Simulation summary

Formula  Case  Method  Remark  Log10 of the reverse rate constant in s⁻¹ (250 °C)  Log10 of the reaction probability per collision (250 °C)
clean (0001) facet of Ru  reaction HfI4 → HfI3* + I* at a full inhibitor layer of acetylacetone (enol) (bound by Hacac → C5H7O2* + ½ H2; 2.5 per nm²), less one molecule per cell,, supercell area 1.57 nm², p_gas = 10 Pa  transition-state theory on rev-vdW-DF2//r²SCAN+rVV10  not checked against measurements; from a constrained structure, not a true saddle; the inhibitors move aside, over an unknown barrier; with estimated vibrations  12.2  0.0
clean (110) facet of W  reaction HfCp2Cl2 → HfC10H8Cl* + H* + H* + Cl* (in which further bonds part too; HfCp2Cl2 = dichlorobis(cyclopentadienyl)hafnium), supercell area 1.13 nm², p_gas = 10 Pa  transition-state theory on optB88-vdW//r²SCAN+rVV10  r2SCAN+rVV10 missed its lab check on sticking probabilities; other bonds change too; the saddle covers only part of the step; the saddle may be that of another motion; with estimated vibrations  -20.1  0.0